{"formula": "aqueous conversion of [SiO(C6H4O2)(OH)2]²⁻ (tetrahedral, singlet, ligand bound by 1 phenolic O) to [Si(C6H4O2)(OH)4]²⁻ (trigonal bipyramidal, singlet, ligand bound by 1 phenolic O)", "case": "balanced by liquid water; ligand, in any protonation state: catecholate", "xc": "r2SCAN-D4/SMD//B3LYP-D4 with no outer waters", "remark": "not checked against measurements", "standard Gibbs energy change at 25 °C [kJ/mol]": 8.2}
{"formula": "aqueous conversion of [Ce(SO4)2(OH)(H2O)3]⁻ (distorted dodecahedral, singlet, ligand bound by 4 sulfuryl O) to [Ce(SO4)2(OH)(H2O)4]⁻ (capped square antiprismatic, singlet, ligand bound by 4 sulfuryl O)", "case": "balanced by liquid water; ligand, in any protonation state: sulfate", "xc": "PBE0-D3(BJ)/SMD//B3LYP-D4 with no outer waters", "remark": "not checked against measurements", "standard Gibbs energy change at 25 °C [kJ/mol]": 19.6}
{"formula": "aqueous conversion of [RuO(HO2)(O2)(OH)(H2O)] (trigonal bipyramidal, triplet, ligand bound by 2 O, protonated at O) to [RuO(O2)2(H2O)3] (octahedral, triplet, ligand bound by 2 O)", "case": "balanced by liquid water; ligand, in any protonation state: peroxide", "xc": "PBE0-D3(BJ)/SMD//B3LYP-D4 with no outer waters", "remark": "not checked against measurements; a ligand is largely a radical, so the oxidation state is only formal", "standard Gibbs energy change at 25 °C [kJ/mol]": 45.8}
{"formula": "aqueous conversion of [TiO(OH)4]²⁻ (distorted square pyramidal, singlet) to [Ti(OH)6]²⁻ (octahedral, singlet)", "case": "water gained or lost referenced to the liquid", "xc": "LC-ωPBE-D3(BJ)/SMD//B3LYP-D4 with no outer waters", "remark": "not checked against measurements", "standard Gibbs energy change at 25 °C [kJ/mol]": 30.5}
{"formula": "aqueous conversion of [VO2(C2O4)(H2O)]⁻ (distorted trigonal bipyramidal, singlet, ligand bound by 2 carboxyl O) to [VO(C2O4)(OH)2(H2O)]⁻ (octahedral, singlet, ligand bound by 2 carboxyl O)", "case": "balanced by liquid water; ligand, in any protonation state: oxalate", "xc": "ωB97M-V/SMD//B3LYP-D4 with no outer waters", "remark": "not checked against measurements", "standard Gibbs energy change at 25 °C [kJ/mol]": 10.8}
{"formula": "formation of trigonal bipyramidal [WO₂Cl(OH)(H₂O)] (singlet) from distorted octahedral [WO₂Cl(OH)(H₂O)₂] (singlet) in water", "case": "water gained or lost referenced to the liquid", "xc": "PBE0-D3(BJ)/SMD//B3LYP-D4 with no outer waters", "remark": "not checked against measurements", "standard Gibbs energy change at 25 °C [kJ/mol]": 13.7}
{"formula": "aqueous conversion of [Pb(OH)2(H2O)2] (distorted seesaw, singlet) to [Pb(OH)2(H2O)] (trigonal pyramidal, singlet)", "case": "water gained or lost referenced to the liquid", "xc": "r2SCAN-D4/SMD//B3LYP-D4 with no outer waters", "remark": "not checked against measurements", "standard Gibbs energy change at 25 °C [kJ/mol]": -4.4}
{"formula": "aqueous conversion of [Ni(HO2)(H2O)5]⁺ (octahedral, triplet, ligand bound by 1 O, protonated at O) to [Ni(HO2)(H2O)4]⁺ (square pyramidal, triplet, ligand bound by 1 O, protonated at O)", "case": "balanced by liquid water; ligand, in any protonation state: peroxide", "xc": "PBE0-D3(BJ)/SMD//B3LYP-D4 with no outer waters", "remark": "not checked against measurements", "standard Gibbs energy change at 25 °C [kJ/mol]": 14.2}
{"formula": "the aqueous conversion of [TaOCl(OH)3(H2O)]⁻ (distorted octahedral, singlet) to [TaCl(OH)5]⁻ (octahedral, singlet)", "case": "balanced by liquid water", "xc": "LC-ωPBE-D3(BJ)/SMD//B3LYP-D4 with no outer waters", "remark": "not checked against measurements", "standard Gibbs energy change at 25 °C [kJ/mol]": -2.8}
{"formula": "aqueous conversion of [In(C3H4N2)(H2O)5]³⁺ (octahedral, singlet, ligand bound by 1 ring N, protonated at ring N) to [In(C3H4N2)(H2O)7]³⁺ (dodecahedral, singlet, ligand bound by 1 ring N, protonated at ring N)", "case": "balanced by liquid water; ligand, in any protonation state: imidazole", "xc": "LC-ωPBE-D3(BJ)/SMD//B3LYP-D4 with no outer waters", "remark": "not checked against measurements", "standard Gibbs energy change at 25 °C [kJ/mol]": 49.1}
{"formula": "aqueous conversion of [Si(C6H5O3)(OH)4]⁻ (trigonal bipyramidal, singlet, ligand bound by 1 phenolic O) to [SiO(C6H5O3)(OH)2]⁻ (tetrahedral, singlet, ligand bound by 1 phenolic O)", "case": "balanced by liquid water; ligand, in any protonation state: maltolate", "xc": "PBE0-D3(BJ)/SMD//B3LYP-D4 with no outer waters", "remark": "not checked against measurements", "standard Gibbs energy change at 25 °C [kJ/mol]": 1.9}
{"formula": "aqueous conversion of [Cu(C5H7NO4)(H2O)]⁻ (distorted T-shaped, singlet, ligand bound by 1 amine N and 1 carboxyl O) to [Cu(C5H7NO4)(H2O)2]⁻ (T-shaped, singlet, ligand bound by 1 amine N)", "case": "balanced by liquid water; ligand, in any protonation state: L-glutamate", "xc": "ωB97M-V/SMD//B3LYP-D4 with no outer waters", "remark": "not checked against measurements", "standard Gibbs energy change at 25 °C [kJ/mol]": 12.2}